wurtzite ZnO, Hf replacing Zn (HfZn), net charge +2 e; HSE06; Hf–O distance to the 3 nearest O neighbors: 1.96 Å; force constant k of the Hf–O stretch (3 nearest O atoms): 18.0 eV/Å²; interatomic distance r(Hf–O) to the 4th closest O atom: 1.96 Å; Hf–O stretching force constant for the 4th nearest O atom: 17.1 eV/Å²